- single Ir atom adsorbed on the Cu(111) surface at a biaxial tensile strain of 3%: r2SCAN+rVV10 (remark: functionals disagree on its spin) minimum adatom–Cu distance at the TS of the lowest-barrier hop 2.36 Å, hTS of the easiest hop (zero at the clean surface's outermost atom) 1.71 Å, Bader charge at the saddle point for the most favorable hop -0.40 e, magnitude of the adatom's Hirshfeld spin moment at the transition state of the lowest-barrier hop 1.32 μB